Simulation summary

[r2SCAN] VAl(111) surface [Cmmm]: work function = 4.6 eV
[r2SCAN+rVV10] YScAl(021) surface [Cmcm]: work function = 3.0 eV
[r2SCAN] SrMg5Ge2 [Immm], (121) surface: work function = 3.6 eV
[r2SCAN] Ti5GaSb2(111) surface [I4/mcm]: work function = 4.0 eV
[r2SCAN] Ti3O2(01-12) surface [R-3c]: work function = 2.9 eV
[r2SCAN] ScMg2Au3(0001) surface [P-3m1]: work function = 3.8 eV
[r2SCAN] Hf2TiN3(001) surface [I4/mmm]: work function = 2.1 eV
[r2SCAN] Zr3Ga3Al(131) surface [Cmcm]: work function = 4.3 eV
[r2SCAN] CeIn3(110) surface [Pm-3m]: work function = 3.8 eV
[r2SCAN] Ni5Pd2(010) surface [Ibam]: work function = 4.7 eV
[r2SCAN] AgPSe(100) surface [Pnma]: work function = 4.6 eV
[optB86b-vdW] Ta3Te2 [I4/mmm], (001) surface: work function = 3.9 eV
[r2SCAN] Nb6PtCu(211) surface [Pm-3]: work function = 4.0 eV
[r2SCAN] Nb (niobium) [Pm-3n], (210) slab: work function = 3.9 eV; vs experiment: Nb (Im-3m): work function 4.01 eV (thermionic emitter)
[r2SCAN] TcCuAl2 [P4/mmm], (211) surface: work function = 4.5 eV
[r2SCAN+rVV10] CsCl-type ScRh(110) surface: work function = 4.1 eV
[r2SCAN] Pd4AuB [C2/m], (111) surface: work function = 5.1 eV
[r2SCAN] Pd2CuIn(100) surface [I4/mmm]: work function = 4.4 eV
[r2SCAN] CoIrBe2 [Fm-3m], (110) surface: work function = 4.9 eV
[r2SCAN] Mn5Co3(130) surface [Cmmm]: work function = 3.9 eV
[r2SCAN] CaGaP(210) surface [P4/nmm]: work function = 3.8 eV
[r2SCAN] CaCuSn3(110) surface [I4mm]: work function = 3.8 eV
[PBEsol] Lu2NiIn2Sn4(151) surface [Cmmm], nonmagnetic calculation: work function = 4.0 eV
[r2SCAN] Mg4AuHg3(110) surface [P4/mmm]: work function = 4.0 eV